Calculated properties

Within WC, hexagonal zirconium mononitride (P63/mmc) is found to have a lowest zone-centre optic mode frequency (negative when imaginary) of 179.8 1/cm.

trigonal cadmium mercury fluoride Cd2HgF6 (P-3m1) was studied in DFT (PBEsol), where its lowest zone-centre optic mode frequency (negative when imaginary) equals 59.29 1/cm, its average electronic part of the relative permittivity equals 3.213 and its static refractive index n(0) averaged over directions equals 1.792.

GeSi7 (P-43m) (-1.2% biaxial strain in the (001) plane) was studied in PET-MAD-S 1.6 (machine-learned potential), where its lowest zone-centre optic mode frequency (negative when imaginary) equals 134.5 1/cm.

rhombohedral iridium nickel silicide IrNiSi4 (R-3m) was studied in PET-OMat-S (machine-learned potential), where its lowest zone-centre optic mode frequency (negative when imaginary) equals 86.58 1/cm.

Within r2SCAN meta-GGA, a two-dimensional structure of tin(IV) sulfide is found to have a lowest zone-centre optic mode frequency (negative when imaginary) of 200.5 1/cm.

Within DFT (PBE), trigonal S1 Se1 Zn2 (P3m1) ((0001)-plane biaxial strain: +1%, cell clamped out of plane) is found to have a lowest zone-centre optic mode frequency (negative when imaginary) of 61.60 1/cm, an average electronic part of the relative permittivity of 6.537 and a static refractive index n(0) averaged over directions of 2.557.

Within PBE+D3(BJ), W4S7Se (P3m1) (+1.6% biaxial strain in the (0001) plane) is found to have a lowest zone-centre optic mode frequency (negative when imaginary) of 18.90 1/cm.

Within SevenNet-l3i5+D3(BJ) (machine-learned potential), O3-NaVO2 ((001) plane strained biaxially by +3%) (remark: not the ground state) is found to have a lowest zone-centre optic mode frequency (negative when imaginary) of 146.0 1/cm.